Simulation summary

According to PBEsol ΔSCF on r2SCAN+rVV10 geometries, a surface W atom (bonded to 10 W, and to Si of the adsorbate; 0.1 Å above the adsorbate-free surface's top heavy atom; one of 3 alike) beside reacted Si(nPr)Cl3 (split into C3H7Si (on W) and 3 × Cl (on W)) on bare W(110) (coverage 0.88 per nm²) (remark: its lab check passed, but had no case like this; other products may be lower) has a W 4f7/2 core-level binding energy relative to EF (calibrated against one experimental peak) of 31.22 eV and a ΔEB(W 4f7/2) relative to the substrate line of -0.17 eV.